First-principles data

Formula, Space group, System, Functional, Result
Sc2GaAlN4, C2/m, "(010) face, d_slab = 6.1 Å", DFT-r2SCAN, conduction band minimum below the vacuum level 2.3 eV
Ta2Mo2C3, C2/m, "(010) surface, 4.6 Å film", DFT-PBEsol, E_vac − E_F 4.1 eV
Zr3GaN, Cmcm, "substitutional H impurity at the N site (H_N), on 1 of 6 sublattice sites", DFT-r2SCAN, electronic density of states near the Fermi level (within about 0.4 eV) 0.600 states/eV per atom
Sr2MgPd4Si3, P-4m2, "substitutional Ge impurity at the Si site (Ge_Si) (4-fold site), on 1 of 12 sublattice sites", DFT-HSE06, substitution energy E_sub -0.2 eV